At the PBE0-D3(BJ)/SMD//B3LYP-D4 level, the aqueous oxidation of the Si-H bond of Si(CH3)3-H (a cluster model of hydrogen-rich SiC or SiCO) by peracetic acid (3 further explicit waters, etchant at 1 mol/L, one-step oxidation) (remark: this method missed its lab check; B3LYP-D4 and ωB97M-V disagree, so the saddle may be misplaced) shows an activation free energy at 25 °C (largest rise from the reactants or any earlier minimum) of 99.9 kJ mol⁻¹ and a log₁₀(k_TST/s⁻¹) per bond (25 °C, [etchant] = 1 M) of -4.7.
At the hybrid DFT (HSE06) level, the Ag_Zn–N_O pair in wurtzite ZnO (charge +1, spin 1/2, about Cs symmetry, nucleus: O with 1 N at 1.27 Å and 2 Zn at 2.10 Å, 1.27 Å from the atom with the most spin) (remark: this charge is never the stable one; the ground state is unsure) shows a local p-channel spin population (PAW-sphere projection) of 0.302 electrons.
According to hybrid DFT (HSE06), C substituting for O in a TiN(001)/monoclinic HfO₂(010)/TiN(001) stack carrying 7.5 extra O atoms per nm² (9.9 Å from the electrode's outer plane at interface 1, in the monoclinic HfO2, at a site bonded to 3 Hf, 9.4×10¹³ per cm²) (remark: one site in one model) has a defect charge state q at the Fermi level of the electrode of -1 e, an electron transfer to the electrode from the defect (QTAIM/Bader), number of electrons of -0.37, a distance from the C atom to its nearest bonded neighbour, Hf of 2.060 Å and a carbon Bader charge of -1.51 e.
According to DFT (r2SCAN), a Ga atom (bonded to 4 O; 3.89 Å from the defect) at interstitial H (charge -1; as H on metal; nearest metals Ga at 1.7 Å, In at 1.9 Å, In at 2.4 Å, Ga at 2.9 Å and Ga at 3.4 Å) in non-crystalline In-Ga oxide of metal composition In:Ga = 1:2 (remark: not checked against measurements; a learned potential made the glass; usually not the lowest form at this charge; without the cell's charged background, about 0.2 eV higher per unit of positive charge; with the core hole its sign may differ) has a Ga 1s XPS binding energy shift (initial-state approximation) referenced to the mean of all Ga sites in the defect-free film of -0.41 eV and an initial-state chemical shift of the Ga 1s XPS binding energy from the same atom's defect-free value of -0.06 eV.
At the r2SCAN with HSE06 band edges level, Pt_Zn in Zn₃MgSe₄ (space group P4̄3m) (an ordered alloy) (remark: spin-orbit coupling matters here, and is left out; less sure for a partly filled d or f shell; the host's gap may be too narrow) shows a (+/0) CTL above the VBM of 0.82 eV, a (+/0) CTL below the CBM of 1.82 eV, a (0/-) CTL above the VBM of 1.65 eV and a (0/-) CTL below the CBM of 0.99 eV.
According to rev-vdW-DF2, the reaction MoCl4(g) + 1/2 H2(g) + NH3(g) → MoN(s) + 4 HCl(g) (remark: this method missed its lab check, putting depositions too far uphill) has a reaction energy without zero-point or thermal corrections of 0.17 eV, a reaction free energy at 200 °C with each gas at 1 bar of -0.83 eV, a reaction free energy at 300 °C with each gas at 1 bar of -0.98 eV and a reaction free energy at 400 °C with each gas at 1 bar of -1.13 eV.
At the rev-vdW-DF2 on r2SCAN+rVV10 geometries level, the reaction Ge-Se + H2O → Ge-OH + H-Se of one molecule with one Ge-Se bond in amorphous GeSe2 (mean over 3 typical bonds) (remark: the same calculation in r2SCAN+rVV10 missed its lab check on reaction energies; a learned potential made the glass) shows a reaction energy relative to the gas-phase molecule and the pristine glass (negative = exothermic) of 0.41 eV.
According to r2SCAN+rVV10, GaN(10-10), with one NH2 on each top Ga and one H on each top N, after replacing 2.0 NH2 per nm² by Br (0.99 nm² cell) has a mean net atomic charge (Bader) of added Br with 1 Ga neighbours of -0.59 e and an average Br–Ga distance for added Br with 1 bonded Ga neighbours of 2.371 Å.
At the DFT (r2SCAN) level, solute Y atoms in W (space group Pm3̄n) (remark: this method missed its lab check on differences between solutes) shows an activation energy for vacancy-mediated diffusion at equilibrium, referenced to the most stable site of 5.94 eV.
At the hybrid DFT (HSE06) level, Cu_Y in C-type Y₂O₃ (on the Y site with 6 O neighbours at a mean 2.28 Å, net spin 1 μB at charge -1 and 0 μB at charge -2) (remark: it has rearranged away from the named sites; such energies were too low in their lab check) shows a vertical optical emission energy, conduction band to defect, charge -1 before capture of 0.59 eV and a vertical photoionization energy for electron emission from charge state -2 of 3.77 eV.
At the ωB97M-V//ωB97X-D3(BJ) level, the gas-phase dissociation Fe(iPr-amd)2⁺ → Fe(iPr-amd)⁺ + iPr-amd (iPr-amd: N,N'-diisopropylacetamidinato) (remark: not checked against measurements) shows an energy of dissociation at 0 K of 3.91 eV.
According to RPBE, GaSb (space group F4̄3m) (in compression along [111], other stresses relaxed) has a true stress in compression at 0.8% strain of 0.67 GPa, a true stress in compression at 2% strain of 1.67 GPa, a true stress in compression at 4% strain of 3.35 GPa, a true stress in compression at 6% strain of 5.02 GPa, a true stress in compression at 8% strain of 6.64 GPa and a true stress in compression at 10% strain of 7.87 GPa.
According to DFT (r2SCAN), Cᵢ in zinc-blende ZnS (space group F4̄3m) (remark: this charge state isn't settled) has a QTAIM charge of the C atom with the defect in the 0 charge state of -0.79 e.
At the ωB97X-D3(BJ) level, the protonolysis reaction GaF₃(g) + H₂O₂(g) → Ga(OOH)F₂(g) + HF(g) shows a Ga–O internuclear separation for the new bond in the first-listed product of 1.83 Å, a Mayer bond order of the first product's new gallium–oxygen bond of 1.26, a partial atomic charge (Hirshfeld) on Ga in product 1 of 0.73 e, a length of the newly formed H–F bond in the second product of 0.93 Å and a H-F Mayer BO (bond formed, product 2) of 0.97.
According to r2SCAN+rVV10, the band of the C-H stretch of CH3 bonded to N (the 3rd highest in wavenumber of 4 such; 3 modes per cell) at the reacting site after the step Ti(NMe2)4 → Ti(NMe2)3* + NMe2* on clean Ru(0001) (1.0 nm² cell) (remark: such values missed their lab check in r2SCAN+rVV10; the product may have lower forms) has an intensity-weighted ⟨ν̃_harm⟩ of 2856 cm^-1, an anharmonic wavenumber estimated from a Morse potential of 2712 cm^-1 and a harmonic frequency of the deuterated isotopologue (D replacing H) of 2061 cm^-1.
According to rev-vdW-DF2, the band of the O-H stretch of OH bonded to two Zn (one mode per cell) at the reacting site before the step O-H* + HfCl4 → O-HfCl3* + HCl on a-InGaZnO₄ (6.9 OH/nm²) (1.2 nm² cell) (remark: one small patch, and a learned potential made the glass) has a bond length averaged over the stretching bonds of 0.982 Å.
At the r2SCAN+rVV10//rev-vdW-DF2 level, the reaction Co(iPr-dad)2(g) + SiH3N(CH3)2(g) → CoSi(s) + iPr-dad(g) + CH3CH(CH3)NCCHNC(CH3)CH3(g) + CH3NCH2(g) + 3 H2(g) (iPr-dad: 1,4-diisopropyl-1,4-diazabutadiene) (remark: this method missed its lab check, putting depositions too far uphill) shows a reaction energy without zero-point or thermal corrections of 3.07 eV, a reaction free energy at 200 °C with each gas at 1 bar of -0.28 eV, a reaction free energy at 300 °C with each gas at 1 bar of -0.86 eV and a reaction free energy at 400 °C with each gas at 1 bar of -1.45 eV.
According to r2SCAN ΔSCF on r2SCAN+rVV10 geometries, a surface Pt atom (bonded to 9 Pt, and to O of the adsorbate; 0.1 Å above the adsorbate-free surface's top heavy atom) beside intact adsorbed MoO2Cl2 on clean Pt(111) (coverage 0.94 per nm²) (remark: its lab check passed, but had no case like this; partly dissociated, with a bond stretched by over 18%) has a BE(Pt 4f7/2) relative to the Fermi edge with single-line experimental calibration of 71.23 eV, a Pt 4f7/2 BE shift from the substrate signal of 0.17 eV, an initial-state Pt 4f7/2 chemical shift referenced to the substrate signal of 0.13 eV and a Pt 4f7/2 final-state shift vs. the substrate line of 0.04 eV.
At the PBE0-D3(BJ)/SMD//B3LYP-D4 with no outer waters level, the aqueous equilibrium [Pt(H2O)4]²⁺ + I⁻ ⇌ [PtI(H2O)3]⁺ + H2O (remark: the same calculation in ωB97M-V/SMD missed its lab check; the method's mean absolute error on like measurements is 10.0 log units) shows a log10 of the stability constant at 25 °C of 16.4.
According to DFT (r2SCAN), Cl on O's site next to interstitial H in Cu2O (space group Pn-3m) (charge -2, atom: O with 5 Cu at 1.86 to 2.34 Å, part of the defect) has a ground-state Bader charge of O of -1.12 e and a change in O Bader charge relative to the perfect crystal of -0.02 e.
According to r2SCAN-D4/SMD//B3LYP-D4, wet-etch cleavage of the Si-C bond of SiF₃-C₂H₅ by OH⁻ in water (cluster stand-in for an as-deposited or plasma-exposed low-k film) (3 further explicit waters, etchant at 1 mol/L, associative path) (remark: this method missed its lab check) has a ΔG_RC relative to isolated reactants (T = 25 °C) of 32.0 kJ mol⁻¹, a first transition-state free energy with respect to infinitely separated reactants (silicon–oxygen bond formation and hydrogen transfer, 25 °C) of 34.1 kJ mol⁻¹, a G(adduct intermediate) − G(separated reactants) at 25 °C of -39.5 kJ mol⁻¹, a free-energy barrier height of TS2 vs. free reactants (Si–O made, Si–C broken, H transferred), 25 °C of 84.8 kJ mol⁻¹ and a Gibbs free energy of the product complex relative to the separated reactants at 25 °C of -150.0 kJ mol⁻¹.
At the PBE0-D3(BJ)//ωB97X-D3(BJ) level, the reactant complex of the gas-phase abstraction Rh(Me-amd)(CO)2 + CH3 → Rh(CH3NC(CH3)NCH2)(CO)2 + CH4 (doublet; Me-amd: N,N'-dimethylacetamidinate) (remark: not checked against measurements) shows an enthalpy relative to the separated reactants at 298 K of 5.5 kJ mol⁻¹.
According to DFT (r2SCAN), an O atom (bonded to 1 In and 2 Ga; 3.45 Å from the defect) at interstitial H (charge -1; as a hydroxyl; nearest metals Ga at 2.3 Å, In at 2.6 Å, In at 2.8 Å, In at 2.8 Å and Ga at 3.0 Å) in amorphous In-Ga-Zn oxide (In:Ga:Zn = 3:1:2) (remark: such values missed their lab check; a learned potential made the glass; it may ionize in a larger cell; metals trap two of the electrons, and in HSE06 such forms are almost never as stable as charge +1) has a ¹⁷O NMR quadrupolar coupling parameter C_Q of 5.19 MHz and an asymmetry parameter of the nuclear quadrupole interaction of 0.28.
According to RPBE on r2SCAN+rVV10 geometries, (001)-oriented polar orthorhombic Hf₀.₅Zr₀.₅O₂ (space group Pca2_1) between short-circuited nitrogen-terminated TiN(111) electrodes (8 cation planes thick, ordered alloy, rock-salt TiN strained to fit the film, abrupt single-domain model, polarization counted from cubic fluorite, with 1/2 O removed for each outermost cation at its top interface, polarized away from the top interface) (remark: not checked against measurements; an electrode reconstructed in the reference capacitor) has a change in electron barrier height at the top interface relative to the stoichiometric interface of -0.24 eV.
At the DD-PBE0 on HSE06 geometries level, the S_O–W_Hf pair in m-HfO₂ (charge -1, spin 3/2, on the O site with 3 Hf at a mean 2.08 Å, about C1 symmetry, nucleus: S with 1 W at 2.29 Å and 2 Hf at 2.40 to 2.49 Å, part of the defect, 2.29 Å from the atom with the most spin) (remark: the isotropic part lacks core polarization) shows an isotropic component of the sulfur-33 hyperfine interaction of -3.66 MHz and an anisotropic ³³S hyperfine parameter b (A∥ = a + 2b) of -0.99 MHz.
According to LC-ωPBE-D3(BJ)/SMD//B3LYP-D4, the aqueous cleavage of the Si-N bond of SiF3-NHSiH3 (a cluster model of silicon nitride) by HF (4 further explicit waters, etchant at 1 mol/L, associative path) (remark: this method missed its lab check) has a Gibbs energy of the third reaction intermediate (adduct) minus the summed Gibbs energies of the individual reactants at 25 °C of -55.5 kJ mol⁻¹, a ΔG(TS4) vs. separated reactants (Si-N breaks, H transfer, 25 °C) of -6.6 kJ mol⁻¹ and a Gibbs free energy of the product complex relative to the separated reactants at 25 °C of -56.6 kJ mol⁻¹.
According to DFT (PBEsol), magnesium substituting for cobalt at the coincidence interface between Si-terminated CoSi₂(111) and N-terminated WC-type TaN(0001) (one solute atom per 0.86 nm², matched at 7:12 surface cells, rotated by 10.9°, TaN strained by -2.2% and -2.2%) (remark: the same calculation in r2SCAN missed its lab check; an idealized interface, with no sites tried inside the TaN; may depend strongly on the coverage; a lower structure may exist; the clean interface may be only metastable; the conductor would break within itself first; the fracture surfaces are metastable) has a ΔW_sep per solute atom (Rice-Wang), solute on the CoSi₂ fracture surface, negative for embrittlement of 0.51 eV.
According to PBEsol ΔSCF on HSE06 geometries, an added P atom (bonded to 1 O at 1.69 Å and 2 Ge at 2.40 to 2.44 Å; 0.3 Å into the Ge from the interface) at a Ge dangling bond (backed by two Ge and one O) with P in place of the Ge (charge 0; 0.3 Å into the Ge from the interface) in a stack of HfO₂ layer on the (001) surface of germanium (remark: atoms' shifts narrowly missed their lab check; one small model of the interface; includes a wider rearrangement of the stack) has a Ge-VBM-referenced P 2p3/2 binding energy E_b with single-line calibration to experiment of 130.37 eV.
According to harmonic transition-state theory on RPBE//rev-vdW-DF2, the reaction RhF6* → RhF5* + F* on Al/Rh-terminated RhAl(110) precovered with 4.0 C2H5 per nm² (1.01 nm² cell) (remark: the layer rearranges into a higher form than its reference, and a lower one may exist; an adsorbed state may be short-lived; it may split as it lands; may be too fast, as any rise to the separated fragments isn't counted) has a log10 k_fwd (s⁻¹) at 200 °C of 13.0, a log10 k_fwd (s⁻¹) at 300 °C of 13.1 and a log10 k_fwd (s⁻¹) at 400 °C of 13.1.
At the HSE06 ΔSCF on r2SCAN+rVV10 geometries level, a C atom (bonded to 3 H and Hf, and to Si of the surface) of intact adsorbed HfCp2Me2 on SiO₂ (amorphous, dried, strained and exposed Si, free OH: 1.4/nm²) (coverage 0.69 per nm²) (remark: its lab check passed, but had no case like this; one small patch, and a learned potential made the glass; the surface is metastable, as it has a lower form; partly dissociated, with a bond stretched by over 18%; at best metastable, as a reacted form is lower) shows a BE(C 1s) relative to E_vac of the surface prior to adsorption (single-line experimental calibration) of 291.08 eV.
According to HSE06 ΔSCF on r2SCAN+rVV10 geometries, a C atom (bonded to 2 H, C and Zn, and to Al of the surface; C-C 1.55 Å, C-Zn 1.98 Å, C-surface Al 2.27 Å) of intact adsorbed ZnEt2 on AlN(0001) surface with three F atoms per four surface Al atoms (coverage 1.00 per nm²) (remark: not checked against measurements; the slab has an unscreened polarization field; at best metastable, as a reacted form is lower; a bond of the surface opens) has a ΔBE(C 1s) relative to C bonded to 2 H, C and Zn in gaseous ZnEt2 of 1.59 eV.
At the r2SCAN+rVV10 level, a free-standing (100) film of 8 cation layers cut from tetragonal (P42/nmc) Hf0.5Zr0.5O2 (indexed on a 3.6 × 3.6 × 5.2 Å cell, Hf and Zr in alternate planes, with 1 NH3 taken up on each face per 37 Å² cell) (remark: not checked against measurements; it may have no barrier to the lower form; only metastable) shows a surface stress f along the 5.18 Å cell axis (f > 0 for tension) of -1.91 N/m, a tension-positive surface stress at right angles to the cell's 5.18 Å side of 1.77 N/m and a magnitude of the surface shear stress along the 5.18 Å cell edge of 1.01 N/m.